1. TaRh$_3$, film, in (111) orientation,, about 11 Å thick, with Pd for the outermost Rh: vdW-DF3-opt2 calculated energy band gap 0.00 eV
2. La4Co2Sn5 (C2/m): HSEsol volume 25.0 Å3/atom
3. NbCu$_2$Zn$_3$ (No. 123), (110)-oriented surface, 8.0 Å film: r2SCAN+SOC calculated energy band gap 0.00 eV
4. ScFeAl$_2$ (No. 123), (110)-oriented surface, 8.3 Å film: rMS-RPBEl DOS near E$_F$ (about ±0.2 eV) 0.667 states/eV per atom, spin polarisation near the Fermi level -0.52 %, maximum atom-resolved spin moment 2.332 μ_B
5. wolframite-type scandium niobate, Na atom occupying a Nb lattice site, 1 in 4: GGA-PBEsol substitution energy 12.79 eV
6. BaCaLa (P4/nmm), (100) surface, 3.9 Å film: HSE (remark: doubtful: a label or description may not fit the structure that was computed) DOS near E$_F$ (about ±0.2 eV) 1.391 states/eV per atom
7. GdPd$_2$SiGe (No. 63): r²SCAN formation energy -0.89 eV per atom
8. Bi$_2$S$_2$Se (No. 166), isolated sheet, 2 layers: r2SCAN+D4 cleaving energy 0.24 J/m²
9. In4GaAlSb6 (Pmm2), Cd substituting for In (site 2 of 4), 1 in 8: LDA (remark: doubtful: it includes the strain energy of another functional's geometry) substitution energy 0.04 eV
10. ZrBrCl, sheet: HSE ionization potential 4.79 eV
11. TaFe$_2$Pt (No. 119): EAM (force field) (remark: without LO-TO splitting) highest Γ-point phonon frequency 226 cm-1
12. RuIr$_3$ (No. 123), (110)-oriented surface, 3.8 Å film: LDA (remark: doubtful: it includes the strain energy of another functional's geometry) surface energy 3.96 J/m²